Simulation summary

Sc₄Pd₃Pt [No. 166]; r²SCAN; wavelength (dip in reflectance): 440 nm; reflectance (dip in reflectance): 18 %
Zr₄C₂BiAs [No. 187]; r²SCAN; wavelength (dip in reflectance): 440 nm; reflectance (dip in reflectance): 37 %
MgCu₅Al₇ [No. 44]; r²SCAN; wavelength (dip in reflectance): 650 nm; reflectance (dip in reflectance): 66 %
TaCo₉Al₂ [No. 123]; r²SCAN; wavelength (dip in reflectance): 490 nm; reflectance (dip in reflectance): 51 %
Nb₂Te [No. 129]; r²SCAN+rVV10; wavelength (dip in reflectance): 480 nm; reflectance (dip in reflectance): 45 %
Sr₂ZnGa₃Ge₄ [No. 115]; r²SCAN; wavelength (dip in reflectance): 530 nm; reflectance (dip in reflectance): 55 %
Sc₂HfGa₆ [No. 191]; r²SCAN; wavelength (dip in reflectance): 610 nm; reflectance (dip in reflectance): 51 %
Ba₄Zn₆F₁₉ [No. 197]; r²SCAN; wavelength (dip in reflectance): 730 nm; reflectance (dip in reflectance): 0.0 %
BaCaRh₂N₂ [No. 115]; r²SCAN; wavelength (dip in reflectance): 530 nm; reflectance (dip in reflectance): 35 %
MgTiPt [No. 164]; r²SCAN; wavelength (dip in reflectance): 420 nm; reflectance (dip in reflectance): 37 %
SrCu₂GeP [No. 107]; r²SCAN; wavelength (dip in reflectance): 530 nm; reflectance (dip in reflectance): 39 %
Y2Ir3CuP4 [P-4m2]; r²SCAN; wavelength (dip in reflectance): 540 nm; reflectance (dip in reflectance): 35 %